DFT results

## In<sub>3</sub>P<sub>2</sub>Sb (P3m1), Sn at the Sb position, 1 in every 4 substituted
WC results
remark: doubtful
total spin magnetic moment of the cell: 0.403 μB
largest on-site spin moment: 0.049 μB

## Ti<sub>3</sub>ZrO<sub>8</sub> (Pmm2), neutral O vacancy (site 5 of 6), cell size N<sub>atoms</sub> = 48
r2SCAN meta-GGA results
total spin magnetic moment of the cell: 2 μB
largest on-site spin moment: 0.455 μB

## germanium(II) sulfide (GeS), As at the S position in a sheet, 1 in every 16 substituted
HSE03 results
remark: doubtful
total spin magnetic moment of the cell: 1 μB

## magnesium germanium nitride (MgGeN<sub>2</sub>) (R3m), C at the N position (next to 1 Ge), 1 in every 32 substituted
r2SCAN meta-GGA results
remark: doubtful: the moment doesn't fit the electron count, so bands are partly filled on this k-mesh
total spin magnetic moment of the cell: 1.25 μB
largest on-site spin moment: 0.454 μB

## rubidium niobate (RbNbO<sub>3</sub>) (P4mm), neutral Rb vacancy, cell size N<sub>atoms</sub> = 30
RPBE results
remark: doubtful
total spin magnetic moment of the cell: 0.001 μB
largest on-site spin moment: 0.000 μB

## Sn<sub>3</sub>GeSi<sub>2</sub>N<sub>8</sub> (C2), Al at the Si position, 1 in every 4 substituted
r2SCAN+D3(BJ) results
remark: doubtful: the moment doesn't fit the electron count, so bands are partly filled on this k-mesh
total spin magnetic moment of the cell: 0.505 μB
largest on-site spin moment: 0.136 μB

## Ge<sub>3</sub>Si<sub>3</sub>N<sub>8</sub> (P-6), neutral Ge vacancy, cell size N<sub>atoms</sub> = 28
DFT (PBE) results
total spin magnetic moment of the cell: 3.991 μB
largest on-site spin moment: 0.767 μB

## cadmium monosulfide (CdS) (R3m), N at the S position (site 3 of 7), dopant: N, 14.3%
rSCAN results
total spin magnetic moment of the cell: 1 μB
largest on-site spin moment: 0.619 μB

## zinc fluorozirconate (ZnZrF<sub>6</sub>) (Fm-3m), neutral F self-interstitial, cell size N<sub>atoms</sub> = 32
DFT (PBE) results
total spin magnetic moment of the cell: 1 μB
largest on-site spin moment: 0.459 μB

## K<sub>2</sub>Pb<sub>2</sub>PSb (P3m1), Ge at the P position, 1 in every 4 substituted
PBEsol+D3(BJ) results
remark: doubtful
total spin magnetic moment of the cell: 0.111 μB
largest on-site spin moment: 0.066 μB

## In<sub>2</sub>SeS, P at the Se position in a sheet, 1 in every 9 substituted
r2SCAN meta-GGA results
total spin magnetic moment of the cell: 1 μB
largest on-site spin moment: 0.326 μB

## SnSiO<sub>4</sub> (Cmmm), N at the O position (4-fold site), dopant: N, 6.25%
DFT (PBEsol) results
total spin magnetic moment of the cell: 0.999 μB
largest on-site spin moment: 0.574 μB